Calculated properties

Q: What does r²SCAN give for WO3 (P21/c, no. 14)?
A: The density is 7.25 g/cm³, the energy above competing phases is -60 meV/atom and the cohesive energy is 6.42 eV/atom.
Experiment gives WO3 (triclinic, P-1) a density of 7.16 g/cm³ and a cohesive energy of 6.3084 eV per atom (0 K).

Q: What does anisotropic Eliashberg theory in r²SCAN give for ZrCu2Zn (Fm-3m, no. 225)?
A: The superconducting temperature by anisotropic Eliashberg theory in r2SCAN, with any correction for spin-orbit coupling is 0.0 K.

Task: estimate the r²SCAN result for Ag2IrF6 (C2/m, no. 12).
Answer: energy of formation -1.5 eV per atom

Task: estimate the r²SCAN result for SrZn2O3 (Immm).
Answer: static permittivity 21

Q: What does PBEsol give for KBaCu2Te4 (I4mm)?
A: The density is 6.01 g/cm³, the energy above competing phases is 20 meV/atom and the states at Fermi level is 0.24 per eV per atom.

Q: What does HSE06 give for Cu2CdSiTeS3 (Cm, no. 8)?
A: The volume is 21 Å³ per atom.

Task: estimate the HSE06 with spin-orbit coupling where it matters, at 300 K result for chalcopyrite AgAlS2 (I-42d).
Answer: density-of-states mass of the holes in HSE06 5.88 mₑ

Q: What does HSE06 give for LiMgH3 (R3c)?
A: The highest vibration at Γ, without the longitudinal shift, in HSE06 is 1423 cm⁻¹, the strength of the strongest infrared line in HSE06 is 2135 km/mol per formula unit, the strength per volume of all the infrared lines in HSE06 is 187.83 km/mol per Å³ and the share of the strongest infrared line in the strength of all, in HSE06 is 24 %.

Task: estimate the r²SCAN result for Eu2Ni2SiC (Immm, no. 71).
Answer: shear modulus 40 GPa and Young's modulus 105 GPa

Task: estimate the r²SCAN result for Mg3ZnS4 (P-43m).
Answer: density 2.53 g/cm³, energy above competing phases 35 meV/atom and cohesive energy 3.77 eV/atom

Task: estimate the HSE06 result for GaOF (Pmn21, no. 31).
Answer: complexity factor of the holes in HSE06 1.7, hole mass in HSE06, in the lightest direction 0.75 mₑ, hole mass in HSE06, in the heaviest direction 9.54 mₑ, least vertical distance from the holes' band to the next, near its edge, in HSE06 0.87 eV, assured complexity factor of the holes in HSE06 1.6 and assured density-of-states mass of the holes in HSE06 2.03 mₑ

Task: estimate the an optimally tuned hybrid (PBE-based) result for PbBi2Nb2O9 (I4/mmm).
Answer: tuned share of exact exchange at short range 17.5 % and spread of the Wannier function that it's tuned on 2.22 Å²

Q: What does HSE06 give for BaGa2O4 (P21/m, no. 11) (temperature: 300)?
A: The lattice thermal conductivity along c at 300 K by the Boltzmann equation in HSE06 is 3.45 W/(m K).

Q: What does r²SCAN+rVV10 give for AgSbS (Pnma, no. 62)?
A: The bulk modulus is 50 GPa.

Task: estimate the HSE06 result for KCuZrTe3 (Pnma, no. 62).
Answer: theoretical least direct gap 0.64 eV

Task: estimate the r²SCAN result for Ba2Ta2O7 (Cmcm, no. 63).
Answer: theoretical band gap 3.5 eV

Q: What does r²SCAN give for MgTi3N4 (Cmmm, no. 65)?
A: The width of the hyperbolic range of photon energy is 0.00 eV, the chroma C* is 10, the lightness L* is 50.8, the redness a* is 1, the yellowness b* is -10 and the least plasma energy over polarisations is 4.97 eV.

Q: What does r²SCAN give for weberite Ca2Sb2O7?
A: The static permittivity is 17.

Task: estimate the Meep, on r²SCAN result for D022 TiAl3.
Answer: contrast of the mask's dense lines 91.0 % and mask's difference in best focus between two pitches 14.8 nm

Task: estimate the r²SCAN+U result for the (1-10) surface of MgMn2(PO4)2 (P-1).
Answer: surface energy 0.6 J/m²

Task: estimate the r²SCAN+rVV10 result for the (10-10) surface of cinnabar (HgS) (P3221, no. 154).
Answer: ionization potential 6.0 eV
Experimentally, HgS (phase not stated) has an ionisation energy of 5.9 eV (photoelectric threshold).

Task: estimate the r²SCAN result for BaMo2O4(AsO4)2 (P21/c, no. 14).
Answer: volume 15 Å³ per atom

Task: estimate the AMSET (on r²SCAN's bands) result for Rb2S2 (P-62m).
Answer: mobility of electrons in the photodiode 11.3 cm²/(V s) and mobility of holes in the photodiode 0.7 cm²/(V s)

Task: estimate the r²SCAN+rVV10 result for the (11-24) surface of Ba2Zn2Sb2O (P63/mmc, no. 194).
Answer: surface energy 0.8 J/m²

Q: What does r²SCAN+rVV10 give for ScMgSbTe (P63mc, no. 186)?
A: The density is 5.09 g/cm³, the energy above competing phases is 77 meV/atom and the cohesive energy is 3.84 eV/atom.

Task: estimate the r²SCAN result for the (010) surface of ZrTaO4 (P21/c, no. 14).
Answer: surface energy 0.9 J/m²

Q: What does r²SCAN+DMFT at 600 K with a fixed double counting give for Co3Ni (Pm-3m, no. 221) (double counting: fixed, bands: r2scan, kelvin: 600, wavelength: 5000)?
A: The paramagnet's gap in DMFT's optics is 0.0 eV, the reflectance at 5000 nm by DMFT is 93 %, the absorption coefficient at 5000 nm by DMFT is 54.5 per μm, the weight of the conductivity under 0.5 eV by DMFT, as a share of the bands' is 71 %, the solar absorptance of a flat surface by DMFT is 24.7 % and the daylight transmittance of a metal's 10 nm film by DMFT is 22 %.

Task: estimate the r²SCAN result for the (101) surface of Pr3Mo2N6 (I4/mmm).
Answer: surface energy 1.2 J/m²

Q: What does r²SCAN give for the (0001) surface of CaIrF6 (R-3) (remark: perhaps lowered by a distortion)?
A: The surface energy is 0.5 J/m².

Q: What does r²SCAN give for CdAlBiTe (R3m, no. 160)?
A: The energy of formation is -0.3 eV per atom.

Q: What does r²SCAN give for Zr5Sn3N (P63/mcm, no. 193)?
A: The bulk modulus is 127 GPa.

Q: What does r²SCAN give for YBiO4 (P2/c, no. 13)?
A: The volume is 13 Å³ per atom.